DFT results

[r2SCAN meta-GGA] corundum (aluminum oxide), N in an interstitial position, charge +3, atom: Al with 6 O at 1.82 to 2.17 Å and 1 N at 2.19 Å, 2.2 Å from the defect (remark: metastable, as the same atoms form a lower defect): ground-state partial charge on aluminum from Bader analysis = 2.51 e, change in Al Bader charge relative to the perfect crystal = 0.00 e